Simulation summary

MACE-MPA-0 (machine-learned potential) predicts that Sc6InN7 (R-3m) (-3% biaxial strain in the (0001) plane) has an atomic volume of 11.2 Å³ per atom.
r2SCAN+D3(BJ) predicts that Sn3ZrS4Se4 (P-3m1) has a hole eff. mass (directional harmonic avg.) of 0.579 m_0.
vdW-DF-C09 predicts that Ag2InN2I (I-4m2) (+1.5% biaxial strain in the (001) plane) has an atomic volume of 17.9 Å³ per atom.
revTPSS gives Ta2NbCo9 (P-3m1) (at 7.5 GPa) a N(E) within ~0.4 eV of EF of 0.894 states/eV per atom.
MACE-MPA-0 (machine-learned potential) predicts that Au2PdSn3 (P-3m1) has an enthalpy of formation of -0.30 eV atom⁻¹.
DFT-r2SCAN gives α-GeTe (R3m) (-1.6% biaxial strain in the (11-20) plane) a computed lowest direct band-gap energy E_dir of 0.704 eV.
rev-vdW-DF2 predicts that IrNiSi4 (R-3m) (at 2.5 GPa) has a N(E) within ~0.2 eV of EF of 0.223 states/eV per atom.
DFT-PBEsol gives La2TiBiO6 (R3) (at 4 GPa) a computed Eg of 0.00 eV.
GW (G0W0@PBE) predicts that ZB InP has a computed Eg of 1.04 eV. In the lab, it shows a band gap of 1.35 eV (cubic (-43m)).
PBEsol+D3(BJ) predicts that cubic LaAlO3 (-1.5% uniaxial strain along [111]) has a computed Eg of 3.20 eV. Measurements on unstrained LaAlO3 (perovskite, R-3c) find a band gap of 5.6 eV.
DFT-PBEsol gives Li3CaGaTe4 (P-43m) (remark: without LO-TO splitting) an ω_max(Γ) of 391 cm-1.
r2SCAN+rVV10 predicts that Ti4V4CN7 (Amm2) (remark: doubtful: it includes the strain energy of another functional's geometry) has an enthalpy of formation of -1.56 eV atom⁻¹.